DFT results

crystal, symmetry, functional, result
La3Pt4Zn2, C2/m, r2SCAN, mean Bader charge (La) 1.60 e; mean Bader charge (Pt) -1.30 e; mean Bader charge (Zn) 0.20 e
YAsSe, "I4/mmm, tetragonal", r2SCAN, mean Bader charge (Y) 1.89 e; mean Bader charge (As) -0.60 e; mean Bader charge (Se) -1.29 e
C15H13Br4NO4, P-1, r2SCAN+rVV10, mean Bader charge (C) 0.36 e; mean Bader charge (H) 0.06 e; mean Bader charge (O) -1.17 e; mean Bader charge (N) -1.28 e; mean Bader charge (Br) -0.06 e
Al₄Au₂Sc, "Pnma, orthorhombic", r2SCAN, mean Bader charge (Sc) 1.49 e; mean Bader charge (Au) -3.69 e; mean Bader charge (Al) 1.47 e
C₈H₁₆N₂O₂, "P2₁/c, monoclinic", r2SCAN+rVV10, mean Bader charge (C) 0.37 e; mean Bader charge (H) 0.09 e; mean Bader charge (O) -1.27 e; mean Bader charge (N) -0.93 e
Ga₂AgMg₄, "Cmmm, orthorhombic", r2SCAN, mean Bader charge (Mg) 1.48 e; mean Bader charge (Ag) -1.91 e; mean Bader charge (Ga) -2.00 e
SnZn₇La₂, "P4̄m2, tetragonal", r2SCAN, mean Bader charge (La) 1.48 e; mean Bader charge (Zn) -0.36 e; mean Bader charge (Sn) -0.43 e
Ti₂ScBa₃O₉, "P3̄m1, trigonal", r2SCAN, mean Bader charge (Ba) 1.58 e; mean Bader charge (Sc) 2.09 e; mean Bader charge (Ti) 2.32 e; mean Bader charge (O) -1.27 e
ZrSi₆₄, "P4̄3m, cubic", r2SCAN, mean Bader charge (Zr) 1.15 e; mean Bader charge (Si) -0.02 e
LaAl3Ge2, P63/mmc, r2SCAN, mean Bader charge (La) 1.39 e; mean Bader charge (Al) 0.75 e; mean Bader charge (Ge) -1.81 e
SrZn4Si2, Cmmm, r2SCAN, mean Bader charge (Sr) 1.34 e; mean Bader charge (Zn) 0.03 e; mean Bader charge (Si) -0.73 e
ordered Hf₀.₇₅Zr₀.₂₅Co, "R3̄m, rhombohedral", r2SCAN, mean Bader charge (Hf) 1.36 e; mean Bader charge (Zr) 1.39 e; mean Bader charge (Co) -1.37 e
CuPdCaP₂, "I4̄m2, tetragonal", r2SCAN, mean Bader charge (Ca) 1.42 e; mean Bader charge (Pd) -0.33 e; mean Bader charge (Cu) 0.24 e; mean Bader charge (P) -0.66 e
Fe2VS4, Cm, r2SCAN, mean Bader charge (Fe) 1.20 e; mean Bader charge (V) 1.48 e; mean Bader charge (S) -0.97 e
InZrMgSc, "Pmmm, orthorhombic", r2SCAN, mean Bader charge (Sc) 1.18 e; mean Bader charge (Mg) 1.14 e; mean Bader charge (Zr) -0.21 e; mean Bader charge (In) -2.12 e
CuAgSe₄, "P2/c, monoclinic", r2SCAN, mean Bader charge (Ag) 0.37 e; mean Bader charge (Cu) 0.51 e; mean Bader charge (Se) -0.22 e